Calculated properties

Crystal	Symmetry	Functional	E_f [eV/atom]
FrHgI3	C2/m, No. 12	r2SCAN+rVV10	-0.91
Se3V	P21/m, No. 11	r2SCAN+rVV10	-0.58